* a-InGaO (In:Ga = 1:1), O atom (bonded to 3 In and 1 Ga; 3.74 Å from the defect) at an O vacancy (charge +2; the missing O was bonded to 3 In; nearest metals In at 2.7 Å, In at 2.7 Å, Ga at 2.8 Å, In at 2.9 Å and In at 3.2 Å): DFT (r2SCAN) (remark: such values missed their lab check; a learned potential made the glass) C_Q(¹⁷O) 2.17 MHz, η (EFG) 0.31
* a-GaZnO (Ga:Zn = 1:5), O atom (bonded to 1 Ga and 2 Zn; 2.91 Å from the defect) at an O vacancy holding one H (charge +1; as H on metal; the missing O was bonded to 1 Ga and 3 Zn; nearest metals Ga at 1.8 Å, Zn at 2.0 Å, Zn at 2.5 Å, Zn at 2.7 Å and Ga at 3.2 Å): DFT (r2SCAN) (remark: such values missed their lab check; a learned potential made the glass) C_Q(¹⁷O) 4.03 MHz, η (EFG) 0.56
* amorphous multicomponent oxide with In, Ga and Zn cations in a mole ratio of 5:1:3, O atom (bonded to 2 In and 2 Zn; 3.48 Å from the defect) at interstitial H (charge -1; as a hydroxyl; nearest metals Ga at 2.3 Å, Zn at 2.4 Å, In at 2.7 Å, Zn at 2.8 Å and In at 2.9 Å): DFT (r2SCAN) (remark: such values missed their lab check; a learned potential made the glass; it may ionize in a larger cell; metals trap two of the electrons, and in HSE06 such forms are almost never as stable as charge +1; includes a lasting rearrangement of the glass) C_Q(¹⁷O) -3.29 MHz, η (EFG) 0.86
* a-InZnO (In:Zn = 1:1), O atom (bonded to 2 In and 2 Zn; 2.61 Å from the defect) at an O vacancy holding two H (charge 0; as two H on metals; the missing O was bonded to 3 In and 1 Zn; nearest metals Zn at 1.9 Å, In at 2.1 Å, In at 2.2 Å, In at 2.8 Å and In at 3.0 Å): DFT (r2SCAN) (remark: such values missed their lab check; a learned potential made the glass) C_Q(¹⁷O) 2.27 MHz, η (EFG) 0.55
* a-InGaO (In:Ga = 2:1), O atom (bonded to 3 In and 1 Ga; 3.21 Å from the defect) at an O vacancy (charge 0; the missing O was bonded to 2 In and 1 Ga; nearest metals Ga at 1.5 Å, In at 1.9 Å, In at 2.4 Å, In at 3.2 Å and Ga at 3.3 Å): HSE06 on r2SCAN geometries (remark: such values missed their lab check; a learned potential made the glass) C_Q(¹⁷O) -1.65 MHz
* a-InZnO (In:Zn = 1:3), O atom (bonded to 1 In and 3 Zn; 3.37 Å from the defect) at interstitial H (charge -1; as a hydroxyl; nearest metals Zn at 2.4 Å, Zn at 2.4 Å, Zn at 2.7 Å, Zn at 2.8 Å and Zn at 2.9 Å): LAK on r2SCAN geometries (remark: such values missed their lab check; a learned potential made the glass; it may ionize in a larger cell; metals trap two of the electrons, and in HSE06 such forms are almost never as stable as charge +1; includes a lasting rearrangement of the glass) C_Q(¹⁷O) -2.86 MHz
* amorphous In-Zn oxide (In:Zn = 1:2), O atom (bonded to 1 In and 3 Zn; to 5 Zn without the defect; 3.77 Å from the defect) at interstitial H (charge -1; as a hydroxyl; nearest metals Zn at 2.5 Å, Zn at 2.5 Å, In at 2.7 Å, In at 2.9 Å and Zn at 3.0 Å): HSE06 on r2SCAN geometries (remark: such values missed their lab check; a learned potential made the glass; it may ionize in a larger cell; metals trap two of the electrons, and in HSE06 such forms are almost never as stable as charge +1; includes a lasting rearrangement of the glass) C_Q(¹⁷O) 2.18 MHz
* amorphous Ga-Zn oxide (Ga:Zn = 2:1), O atom (neighbours Ga at 1.80 Å (which has 4 O), Ga at 1.83 Å (4 O), Zn at 2.22 Å (5 O); 3.14 Å from the defect) at an O vacancy holding one H (charge +1; as H on metal; the missing O was bonded to 3 Ga; nearest metals Ga at 1.8 Å, Ga at 1.9 Å, Ga at 2.8 Å, Ga at 3.5 Å and Ga at 3.7 Å): DFT (r2SCAN) (remark: such values missed their lab check; a learned potential made the glass; includes a lasting rearrangement of the glass; the sign means little, as η is near 1) C_Q(¹⁷O) -5.29 MHz, η (EFG) 0.89
* amorphous In-Zn oxide (In:Zn = 5:1), O atom (bonded to 2 In and 1 Zn; to 3 In and 1 Zn without the defect; 3.14 Å from the defect) at interstitial H (charge -1; as a hydroxyl; nearest metals In at 2.4 Å, Zn at 2.5 Å, In at 2.7 Å, In at 2.9 Å and In at 2.9 Å): HSE06 on r2SCAN geometries (remark: such values missed their lab check; a learned potential made the glass; it may ionize in a larger cell; metals trap two of the electrons, and in HSE06 such forms are almost never as stable as charge +1) C_Q(¹⁷O) 3.72 MHz
* amorphous In-Ga oxide (In:Ga = 1:5), O atom (bonded to 2 Ga; 2.81 Å from the defect) at interstitial H (charge -1; as H on metal; nearest metals Ga at 1.6 Å, Ga at 2.3 Å, Ga at 2.4 Å, Ga at 2.8 Å and Ga at 3.0 Å): HSE06 on r2SCAN geometries (remark: such values missed their lab check; a learned potential made the glass; usually not the lowest form at this charge) C_Q(¹⁷O) -6.09 MHz
* amorphous multicomponent oxide with In, Ga and Zn cations in a mole ratio of 2:3:1, O atom (neighbours Ga at 1.86 Å (which has 4 O), Zn at 2.15 Å (5 O), In at 2.19 Å (5 O), In at 2.23 Å (6 O); 3.33 Å from the defect) at an O vacancy (charge 0; the missing O was bonded to 2 In and 2 Ga; nearest metals Ga at 1.7 Å, In at 1.9 Å, Ga at 2.6 Å, In at 2.7 Å and Ga at 3.6 Å): DFT (r2SCAN) (remark: such values missed their lab check; a learned potential made the glass) C_Q(¹⁷O) -2.87 MHz, η (EFG) 0.37
* amorphous multicomponent oxide with In, Ga and Zn cations in a mole ratio of 2:1:3, O atom (bonded to 1 In, 1 Ga and 1 Zn; 2.87 Å from the defect) at an O vacancy holding one H (charge +1; as H on metal; the missing O was bonded to 1 Ga and 2 Zn; nearest metals Ga at 1.8 Å, Zn at 1.9 Å, Zn at 2.1 Å, Zn at 2.9 Å and Ga at 3.3 Å): LAK on r2SCAN geometries (remark: such values missed their lab check; a learned potential made the glass) C_Q(¹⁷O) 3.81 MHz
* amorphous In2O3 (a-In2O3), O atom (neighbours In at 2.12 Å (which has 6 O), In at 2.14 Å (3 O), In at 2.15 Å (6 O); 2.67 Å from the defect) at an O vacancy holding two H (charge 0; as two H on metals; the missing O was bonded to 3 In; nearest metals In at 2.2 Å, In at 2.3 Å, In at 2.4 Å, In at 3.2 Å and In at 3.2 Å): DFT (r2SCAN) (remark: such values missed their lab check; a learned potential made the glass) C_Q(¹⁷O) 4.02 MHz, η (EFG) 0.71
* amorphous multicomponent oxide with In, Ga and Zn cations in a mole ratio of 2:1:2, O atom (bonded to 2 In, 1 Ga and 1 Zn; 2.76 Å from the defect) at an O vacancy holding two H (charge 0; as two H on metals; the missing O was bonded to 2 In and 1 Zn; nearest metals Zn at 2.0 Å, In at 2.1 Å, Zn at 2.9 Å, In at 3.1 Å and Zn at 3.4 Å): HSE06 on r2SCAN geometries (remark: such values missed their lab check; a learned potential made the glass; includes a lasting rearrangement of the glass) C_Q(¹⁷O) -2.51 MHz
* amorphous In-Ga-Zn oxide (In:Ga:Zn = 4:1:1), O atom (bonded to 2 In and 1 Ga; 3.95 Å from the defect) at an O vacancy with one H 4.1 Å away (charge -1; as H on metal; the missing O was bonded to 3 In and 1 Ga; the metals nearest to the vacant site are In at 1.6 Å, In at 1.7 Å, In at 2.5 Å, In at 3.3 Å and In at 3.4 Å): HSE06 on r2SCAN geometries (remark: such values missed their lab check; a learned potential made the glass; it may ionize in a larger cell; metals trap two of the electrons, and in HSE06 such forms are almost never as stable as charge +1) C_Q(¹⁷O) 4.54 MHz
* amorphous Ga-Zn oxide (Ga:Zn = 1:2), O atom (bonded to 3 Zn; 2.89 Å from the defect) at interstitial H (charge -1; as H on metal; nearest metals Zn at 1.6 Å, Zn at 1.7 Å, Zn at 2.9 Å, Zn at 3.1 Å and Ga at 3.2 Å): HSE06 on r2SCAN geometries (remark: such values missed their lab check; a learned potential made the glass; usually not the lowest form at this charge) C_Q(¹⁷O) 4.82 MHz
* amorphous multicomponent oxide with In, Ga and Zn cations in a mole ratio of 3:2:1, O atom (bonded to 3 In and 1 Ga; 2.51 Å from the defect) at interstitial H (charge -1; as a hydroxyl; nearest metals Ga at 2.3 Å, In at 2.3 Å, In at 2.6 Å, In at 2.9 Å and Ga at 2.9 Å): LAK on r2SCAN geometries (remark: such values missed their lab check; a learned potential made the glass; it may ionize in a larger cell; metals trap two of the electrons, and in HSE06 such forms are almost never as stable as charge +1) C_Q(¹⁷O) -2.11 MHz
* amorphous multicomponent oxide with In, Ga and Zn cations in a mole ratio of 1:2:1, O atom (bonded to 2 In and 2 Ga; 3.36 Å from the defect) at an O vacancy with one H 3.9 Å away (charge -1; as H on metal; the missing O was bonded to 1 In and 2 Ga; the metals nearest to the vacant site are In at 1.4 Å, Ga at 1.7 Å, Zn at 2.2 Å, Ga at 2.8 Å and Zn at 3.6 Å): HSE06 on r2SCAN geometries (remark: such values missed their lab check; a learned potential made the glass; metals trap two of the electrons, and in HSE06 such forms are almost never as stable as charge +1) C_Q(¹⁷O) 2.25 MHz
* amorphous multicomponent oxide with In, Ga and Zn cations in a mole ratio of 1:3:6, O atom (bonded to 2 In and 2 Zn; 3.22 Å from the defect) at interstitial H (charge +1; as a hydroxyl; nearest metals Zn at 2.4 Å, Zn at 2.4 Å, Zn at 2.5 Å, Ga at 2.6 Å and Zn at 2.6 Å): LAK on r2SCAN geometries (remark: such values missed their lab check; a learned potential made the glass) C_Q(¹⁷O) -2.91 MHz
* a-GaZnO (Ga:Zn = 1:1), O atom (bonded to 2 Ga and 1 Zn at 1.84 to 1.94 Å), quenched structure 8, no defects: DFT (r2SCAN) (remark: such values missed their lab check; a learned potential made the glass) C_Q(¹⁷O) 5.47 MHz, η (EFG) 0.28
* amorphous In-Ga-Zn oxide (In:Ga:Zn = 3:1:1), O atom (bonded to 3 In and 1 Ga; 2.76 Å from the defect) at an O vacancy holding one H (charge +1; as H on metal; the missing O was bonded to 3 In; nearest metals In at 2.0 Å, In at 2.1 Å, In at 2.3 Å, Zn at 2.8 Å and Ga at 3.3 Å): DFT (r2SCAN) (remark: such values missed their lab check; a learned potential made the glass; includes a lasting rearrangement of the glass) C_Q(¹⁷O) 2.94 MHz, η (EFG) 0.66
* a-InZnO (In:Zn = 2:1), O atom (bonded to 3 In and 1 Zn at 2.11 to 2.22 Å), quenched structure 7, no defects: DFT (r2SCAN) (remark: such values missed their lab check; a learned potential made the glass) C_Q(¹⁷O) 2.85 MHz, η (EFG) 0.74
* amorphous multicomponent oxide with In, Ga and Zn cations in a mole ratio of 1:4:1, O atom (bonded to 1 In and 2 Ga; 3.73 Å from the defect) at interstitial H (charge -1; as a hydroxyl; nearest metals Ga at 2.4 Å, Zn at 2.5 Å, Ga at 2.8 Å, In at 2.8 Å and Zn at 3.0 Å): LAK on r2SCAN geometries (remark: such values missed their lab check; a learned potential made the glass; metals trap two of the electrons, and in HSE06 such forms are almost never as stable as charge +1) C_Q(¹⁷O) 4.82 MHz
* low-density a-InGaZnO4 (ρ = 5.24 g/cm³), O atom (bonded to 1 In and 2 Ga; 3.63 Å from the defect) at interstitial H (charge -1; as a hydroxyl; nearest metals Zn at 2.6 Å, In at 2.7 Å, Ga at 3.4 Å, Ga at 3.5 Å and Zn at 3.6 Å): LAK on r2SCAN geometries (remark: such values missed their lab check; a learned potential made the glass; metals trap two of the electrons, and in HSE06 such forms are almost never as stable as charge +1; includes a lasting rearrangement of the glass) C_Q(¹⁷O) 4.37 MHz